Computed values

formula & symmetry & system & expt. & theory & ionization potential [eV] \\
\hline
Ca$_{2}$ClSb & P3m1, #156 & (11-20) face, 4.6 Å film & - & DFT-LDA & 4.4 \\
low cristobalite (silicon(IV) oxide) & - & (001) face, 8.8 Å film & SiO2 (amorphous): ionisation energy 9.4 eV & DFT-LDA & 8.4 \\
MgO$_{2}$Sn & P2$_{1}$/m, #11 & (010) face, 3.5 Å film & - & DFT (r2SCAN) & 4.9 \\
CdPbSSe & R3m & (11-20) surface, 4.1 Å film & - & DFT (PBE) & 5.0 \\